P at the Σ5 (310)[001] symmetric tilt grain boundary in fcc Rh, areal solute density 1.09 atoms/nm² by RPBE (remark: the same calculation in r2SCAN missed its lab check) => ΔE_seg of the lowest-energy segregation site vs. the most stable bulk Rh site (negative = favourable) -1.73 eV